DFT-r2SCAN run on orthorhombic CaHfO3 [Pnma] finished: total (electronic + ionic) dielectric constant = 29.3
DFT-r2SCAN run on cubic rubidium hexafluoronickelate(IV) [#225] finished: shear elastic modulus = 10 GPa, elastic modulus = 27 GPa
DFT-r2SCAN run on cubic Mg3ZnO4 [#221] finished: lattice thermal conductivity along the a axis at 300 K from the Boltzmann transport equation with r2SCAN = 23.12 W/mK, b-axis κ_l at T = 300 K obtained by solving the BTE with the r²SCAN functional = 23.12 W/mK, κ_L,c(300 K) from DFT (r2SCAN) + phonon BTE = 23.12 W/mK, phonon mean free path at 50% cumulative lattice thermal conductivity at 300 K (BTE, r2SCAN) = 148.2 nm, direction-averaged phonon thermal conductivity of the isotopically pure crystal at 300 K from the Boltzmann transport equation with r2SCAN = 24.00 W/mK, proportion of heat-carrying phonon scattering due to four-phonon interactions in an r2SCAN BTE calculation at 300 K = 8.4 %
DFT-r2SCAN run on BaNd2CuO5 [P4/mbm] (remark: 4f moments left out; the magnetic order is undecided) finished: total magnetic moment per atom = 0.11 μB per atom
phonons alone in r2SCAN, at 300 K run on cubic dititanium carbide finished: electronic mean free path ℓ at T = 300 K from r²SCAN, with any spin–orbit coupling correction included = 9.5 nm, ρ_ph(300 K) from r2SCAN with any SOC correction = 27.22 μΩ cm
DFT-HSE06 run on rhombohedral tricalcium aluminate [#167] finished: formation enthalpy = -3.07 eV per atom; vs expt.: Ca3Al2O6 (Pa-3): formation enthalpy -3561 kJ/mol (298 K)
r2SCANh run on monoclinic Na2ZnGeO4 [#7] finished: calculated band gap = 4.27 eV
DFT-r2SCAN run on tetragonal Ag2PSe4 [#121] finished: formation enthalpy = -0.09 eV per atom
the Boltzmann equation for a metal (r2SCAN, scaled by Ziman's formula, with PBEsol's spin-orbit correction) run on Zr2PbC [P63/mmc], spin-orbit: if heavy finished: phonon contribution to the resistivity at 77 K from Ziman's formula with the r2SCAN functional and any spin-orbit coupling (SOC) correction = 3.44 μΩ cm
TASK run on AsPO5 [P212121] finished: calculated band gap = 3.86 eV
DFT-r2SCAN run on Na2ZnO2 [P21/c], (001) surface finished: surface energy per unit area = 0.76 J m-2
DFT-r2SCAN run on orthorhombic Li2ZnF4 [#74] finished: total magnetic moment per atom = 0.00 μB per atom
DFT-PBEsol run on hexagonal LuHgIn [#186], (11-20) slab finished: work function Φ = 4.37 eV
DFT-HSE06 run on Cu2MgSiSeS3 [Cm] finished: calculated lowest direct bandgap = 2.73 eV, calculated fundamental gap including spin–orbit effects = 2.72 eV
DFT-HSE06 run on monoclinic Zn2Sn2SbP3 [#5] finished: calculated lowest direct bandgap = 1.05 eV
Boltzmann equation in r2SCAN+U, with Cr's mass set to 27 run on rhombohedral Al3CrO6 [#146], temperature: 300, mass of: Cr, mass: 27.0 (remark: without scattering by spins) finished: r2SCAN+U Boltzmann-transport lattice thermal conductivity κ_lat at 300 K, averaged over x, y and z, with the mass of one element artificially changed = 31.76 W/mK, largest eigenvalue of the κ_l tensor at 300 K (Peierls–Boltzmann equation, r2SCAN+U, mass of one species rescaled) = 32.58 W/mK, lattice thermal conductivity along the least conductive direction at 300 K (BTE, r2SCAN+U, atomic mass of one element modified) = 31.35 W/mK, r²SCAN+U Boltzmann-transport phonon thermal conductivity anisotropy factor (maximum/minimum) at 300 K with one element's atomic mass altered = 1.04, isotopically pure κ_lat at 300 K (orientational average, phonon BTE, r²SCAN+U, mass substitution on one element) = 31.83 W/mK, a-axis phonon thermal conductivity κ_ph at T = 300 K (Boltzmann transport, r2SCAN with Hubbard U, one element's mass artificially changed) = 31.35 W/mK
DFT-r2SCAN run on cotunnite titanium dioxide finished: lattice thermal conductivity along the most conductive direction at 300 K (BTE, r2SCAN) = 6.70 W/mK
DFT-r2SCAN run on tetragonal sodium perruthenate [#88] finished: formation enthalpy = -1.17 eV per atom
r2SCAN+rVV10 run on tetragonal In2BiSb [#122] finished: light transmittance τ_v of a layer of thickness 10 nm under daylight illumination = 36 %, plasmonic figure of merit −ε′/ε″ at 633 nm = 0.00, reflectance at 633 nm = 43 %, ΔR between polarizations at 633 nm = 1 points, mean interband contribution to Im ε between 800 and 2500 nm = 9.8, mean absorption cross section per unit volume of a small sphere in water at wavelengths from 700 to 1350 nm = 3.16 μm² per μm³
DFT-r2SCAN run on tetragonal HfZr5Si4 [#83], (120) slab finished: surface energy per unit area = 2.24 J m-2
DFT-HSE06 run on monoclinic Lu2MoO6 [#15] finished: formation enthalpy = -2.96 eV per atom
DFT-r2SCAN run on bct triiron boride, (101) slab finished: surface energy per unit area = 2.61 J m-2
DFT-PBEsol run on trigonal Y2AuGa3 [#156] finished: total magnetic moment per atom = 0.00 μB per atom
r2SCAN+U run on CrOF3 [P41] finished: maximum zone-center phonon frequency without the nonanalytic correction = 1088 cm^-1, ratio of strongest-line to total infrared intensity (I_max/I_tot) = 27 %, band strength A of the most intense infrared absorption = 484 km/mol per formula unit, ΣI_IR/V (all modes) = 30.05 km/mol per Å³, position of the strongest IR band = 617 cm^-1
vdW-DF-cx run on rhombohedral Na3HgF6 [#146] (remark: the magnetic order is undecided) finished: site magnetic moment (max.) = 0.28 μ_B, volume magnetization μ_0M = 0.08 T, absolute value of the spin polarization at E_F = 100 %, energy by which FM order is favored over the best competing order = 8 meV per magnetic atom
DFT-HSE06 run on hexagonal Ca3GaN3 [#176] finished: lattice contribution to the thermal conductivity at 300 K, maximum over all directions (Boltzmann transport, HSE06) = 8.42 W/mK, HSE06 isotope effect P = κ_pure/κ_nat − 1 on the lattice thermal conductivity at 300 K = 1.1 %
DFT-PBEsol run on orthorhombic Ti4AlC2 [#63] finished: total magnetic moment per atom = 0.00 μB per atom
DFT-HSE06 run on monoclinic NiVO4 [#15] finished: calculated lowest direct bandgap = 2.04 eV
r2SCAN0 run on orthorhombic lead aluminate [#40] finished: formation enthalpy = -2.75 eV per atom
DFT-HSE06 run on orthorhombic calcium orthogermanate [#62] finished: calculated lowest direct bandgap = 5.54 eV, calculated fundamental gap including spin–orbit effects = 5.44 eV
r2SCAN+rVV10 run on thorite (thorium silicate) finished: formation enthalpy = -3.67 eV per atom; vs expt.: formation enthalpy -2117.5 kJ/mol, or -3.6577 eV/atom (thorite, 298.15 K)
DFT-r2SCAN run on tetragonal DyIr2Si2 [#139], (104) slab finished: surface energy per unit area = 1.93 J m-2